Calculated properties

Pb2NiNpO8 (space group Cmmm, #65); r2SCAN+U; n(Np 6d) per atom summed over filled states 1.6; centre of gravity of the occupied Np 6d states with respect to the top of the valence band -3.50 eV; n(Np 5f) per atom summed over filled states 3.5; centre of gravity of the occupied Np 5f states with respect to the top of the valence band -1.56 eV; n(O 2p) per atom summed over filled states 4.8; centre of gravity of the occupied O 2p states with respect to the top of the valence band -2.31 eV